First-principles data

At the r2SCAN level, monoclinic ThN₂(201) surface [C2/m] shows a r2SCAN energy change on adsorption of H₂ without dissociation of -0.08 eV. According to r2SCAN, Co2Ni5Ga4Sb4 [R-3m] has a shear modulus of 67 GPa and a modulus of elasticity of 173 GPa. At the r2SCAN level, rhombohedral Sc₆Pd₇Al₁₆ [R3m] shows a total magnetic moment per atom of 0.00 μB/atom. According to r2SCAN, trigonal Ag₂ScS₂Cl(01-11) surface [P-3m1] (remark: perhaps lowered by a distortion) has a surface energy of 0.31 J/m². According to r2SCAN+rVV10, triclinic Sr₂Pb₆La₄V₅S₂₂ [P-1] has a formation energy of -1.51 eV/atom. According to r2SCAN, Gd3As5O12 [I-43m] has a formation energy of -2.26 eV/atom. According to r2SCAN, orthorhombic Y₂Mn₂B₇C(112) surface [Pmc2₁] has a surface energy of 1.98 J/m². According to r2SCAN, tetragonal Fe₃NiAl₄(102) surface [P4/mmm] has a WF of 4.26 eV. According to r2SCAN, monoclinic AcTh₃Ru₄ [Pm] has a computed bandgap of 0.00 eV. According to r2SCAN, orthorhombic BaNb₂O₄ [P2₁2₁2₁] has a bulk elastic modulus of 152 GPa. According to r2SCAN, Li2BeGeS4 [I-4] has an electron effective mass for density of states calculations of 0.96 m₀, a DOS effective mass m_d* for holes of 0.82 m₀, a minimum CB to CB+1 separation ΔE_min around the CBM of 0.96 eV, an electron effective mass in the lightest direction of 0.66 m₀, an electron effective mass in the heaviest direction of 1.22 m₀ and an energy of the lowest opposite-spin conduction state above the conduction band minimum of 0.00 eV. At the r2SCAN level, tetragonal LiNbCu₂ [I-4] shows a mean atomic volume of 14.5 A^3/atom.